DFT results

r2SCAN+U gives NaLiNpO4 (Imma, orthorhombic) an atomic volume of 13.4 Å³ per atom.
DFT (r2SCAN) gives apatite-type Ca5V3O12Cl a m* of holes parallel to the (001) plane of 6.7 m0 and a hole effective mass along the c axis of 5.3 m0.
DFT (r2SCAN) gives Sc3ZrPt2 (Pmc21) a second-order elastic constant C11 of 161 GPa, a second-order elastic constant C12 of 89.2 GPa, a second-order elastic constant C13 of 78.6 GPa, a second-order elastic constant C22 of 174 GPa, a second-order elastic constant C23 of 79.6 GPa and a second-order elastic constant C33 of 132 GPa.
DFT (r2SCAN) predicts that Sc2MnCo3 (P63/mmc) has a color coordinate L* of 80, a CIELAB a* of -1, a colour coordinate b* of 2 and a C*ab of 2.